DFT results

With LAK on r²SCAN geometries, we obtain for a Ga atom (bonded to 5 O; 3.98 Å from the defect) at interstitial H (charge +1; as a hydroxyl; nearest metals In at 2.6 Å, In at 2.6 Å, In at 2.6 Å, In at 2.8 Å and In at 3.2 Å) in amorphous In-Ga oxide (In:Ga = 3:1) (remark: such values missed their lab check; a learned potential made the glass; includes a lasting rearrangement of the glass) a quadrupole interaction constant C_Q of the ⁷¹Ga nucleus of 21.9 MHz. With optB88-vdW//rev-vdW-DF2, we obtain for the reaction Ti(N(CH3)2)4* → Ti(N(CH3)2)3* + N(CH3)2* on Si-terminated C54-TiSi2(111) precovered with 8.8 Si per nm² (surface cell area 1.82 nm²) (remark: the same calculation in rev-vdW-DF2 missed its lab check on clean surfaces' barriers; the barrier may be far too high, as the path may not begin at the reactant's lowest pose; the search may have missed a lower arrangement of the layer; the clean surface was searched harder than the layer; it binds differently on the clean surface; the clean surface's cell may differ in width) a change in transition-state energy from the clean surface, with both energies relative to the gas of 0.29 eV. With r²SCAN, we obtain for the In–N complex (In$_{Zn}$–N$_{O}$) in ZnO (charge 0, C3v symmetry, atom: the defect's N, with 3 Zn and 1 In as neighbours) a largest principal self-force constant with all other atoms frozen of 19.4 eV/Å², a second-largest eigenvalue of the single-atom Hessian (all other atoms frozen) of 17.9 eV/Å² and a smallest eigenvalue of the on-site force-constant matrix with all other atoms held fixed of 17.5 eV/Å². Calculations on an F atom (bonded to 3 Pd of the surface; one of 2 alike) of reacted XeF2 (split into Xe (on Pd) and 2 × F (on Pd)) on clean Pd(111) (at a coverage of 0.95/nm²) with r²SCAN on r²SCAN+rVV10 geometries (remark: other products may be lower) yield an atoms-in-molecules (AIM) charge on F in the ground state of -0.63 e, a Bader charge on F in the core-hole state, including the charge of the hole of -0.05 e and a Bader electrons gained by the adsorbate upon core-hole creation (overestimates the charge transfer) of 0.44. Calculations on the reaction Cu* + H(Me2amd)(g) → Cu vacancy holding 1 H + Cu(Me2amd)(g) (Me2amd = N,N'-dimethylacetamidinate) at a top Cu atom (originally bonded to 1 O) on bare Cu$_2$O(111) surface (1.24 nm² surface cell) with rev-vdW-DF2//r²SCAN+rVV10 (remark: r2SCAN+rVV10 missed its lab check on which materials etch; its electronic state is in doubt) yield an overall ΔE per removed atom of 2.25 eV. With rev-vdW-DF2, we obtain for one Rh_Si substitutional defect at 2.7 Å depth under the h-MoSi$_2$(10$\bar{1}$1) surface with Si termination a h_Rh above the clean-surface top atomic plane of -2.55 Å, a displacement Δr of Rh from its nominal lattice site of 0.20 Å, a minimum Rh–Si interatomic distance of 2.50 Å, a minimum Rh–Mo interatomic distance of 2.58 Å, a Bader net atomic charge Q(Rh) of -0.80 e and a maximum host-atom displacement of 0.26 Å. Calculations on the ligand transfer F* + GeCl4 → Cl* + GeFCl3, which hands Cl to the added Al atom (originally bonded to 5 F) on defective α-AlF$_3$(01$\bar{1}$2) surface with one AlF$_3$ added as an ad-unit (1.92 nm² surface cell) with rev-vdW-DF2//r²SCAN+rVV10 (remark: r2SCAN+rVV10 missed its lab check on barriers; a higher saddle may lie on the way; a lower path may exist; the barrier may be largely the molecule's release from another site; the product has a lower form) yield an overall energy barrier, desorption included (largest energy rise from any state to any later state) of 1.21 eV. Calculations on N on O's site next to Zr on Al's site in α-Al2O3 (R-3c) (charge +1, spin 1/2, about C1 symmetry, nucleus: O with 4 Al at 1.85 to 2.02 Å, 2.62 Å from the atom with the most spin) with PBEsol on HSE06 geometries yield an isotropic ¹⁷O hyperfine constant A$_{iso}$ of -10.9 MHz, an anisotropic part b of the ¹⁷O hyperfine interaction (A∥ = a$_{iso}$ + 2b) of -9.60 MHz, a C$_Q$(¹⁷O) of 2.15 MHz and a Voronoi atomic spin population ρ of 0.058 electrons.